Compound & Symmetry & Method & Shear modulus of elasticity [GPa] & Modulus of elasticity [GPa] \\
\hline
vanadium pentafluoride & I4 & r2SCAN+rVV10 & 11 & 26 \\
Ga1 Na1 Te2 & I-42d, tetragonal & DFT (r2SCAN) & 7 & 19 \\
TlLuZnS$_{3}$ & Cmcm & DFT (r2SCAN) & 16 & 41 \\
Hf$_{4}$ZnC$_{2}$Bi$_{2}$ & R3m & DFT (r2SCAN) & 34 & 87 \\
Tl$_{3}$Sb$_{3}$O$_{11}$ & R$\bar{3}$ & DFT (r2SCAN) & 49 & 131 \\
As$_{2}$Se$_{2}$S & C2/m & r2SCAN+rVV10 & 20 & 47 \\
PbLu$_{5}$Y$_{6}$O$_{18}$ & Pm & DFT (r2SCAN) & 61 & 160 \\
Zr5Ge3O16 & P-4 & DFT (PBEsol) & 71 & 193 \\